Simulation summary

| Compound | Symmetry | Method | Remark | Magnetic moment [μB per atom] |
|---|---|---|---|---|
| orthorhombic BePbF$_4$ | Cmcm | HSE06+D3 | - | 0.00 |
| Ta2Cr3Fe | R-3m | DFT (PBEsol) | - | 0.21 |
| Li2MnF6 | P42/mnm | r2SCANh | - | 0.33 |
| rhombohedral Hg$_3$Lu$_2$Sr$_2$O$_8$ | R$\bar{3}$m | r2SCAN meta-GGA | - | 0.00 |
| cubic SnNiU | F$\bar{4}$3m | r2SCAN meta-GGA | - | 0.00 |
| tetragonal CaCl$_2$ | - | DFT (PBE) | - | 0.00 |
| U2TaC3 | P63/mmc | r2SCAN meta-GGA | - | 0.46 |
| orthorhombic ZrNiCl$_6$ | Pnn2 | r2SCAN+U | - | 0.00 |
| monoclinic BeH$_2$B$_2$O$_5$ | P2$_1$ | DFT (PBE) | - | 0.00 |
| Cs2PdH4 | P42/mnm | r2SCAN meta-GGA | - | 0.00 |
| tetragonal CuCs$_5$O$_2$S | P4/mmm | r2SCAN+rVV10 | - | 0.00 |
| tetragonal Cu$_6$Zr$_2$P$_5$ | I4/mmm | r2SCAN meta-GGA | - | 0.00 |
| orthorhombic FeCoO$_2$ | Aem2 | r2SCAN meta-GGA | - | 0.00 |
| monoclinic CrF$_2$ | P2$_1$/c | r2SCAN+U | - | 1.33 |
| monoclinic MnFeO$_5$P | C2/c | r2SCAN+U | - | 0.00 |
| Mn4RuB2P | I4/mcm | r2SCAN meta-GGA | - | 1.43 |
| orthorhombic FeAsSe | Pmn2$_1$ | DFT (PBEsol) | - | 0.00 |
| Mn2F5 | C2/m | r2SCAN+U | - | 0.00 |
| hexagonal Ir$_3$Ta | P6$_3$/mmc | DFT (PBE) | - | 0.00 |
| TlFeBr4 | Pnna | r2SCAN+rVV10 | - | 0.00 |
| Mn6Ir2N | C2/m | r2SCAN meta-GGA | - | 0.87 |
| cubic Os$_2$TaZr | Pm$\bar{3}$m | r2SCAN meta-GGA | - | 0.00 |
| tetragonal PmTeCl | P4/nmm | r2SCAN+rVV10 | 4f moments left out | 0.00 |
| Na2ZnS2 | Ibam | HSE06 hybrid DFT | - | 0.00 |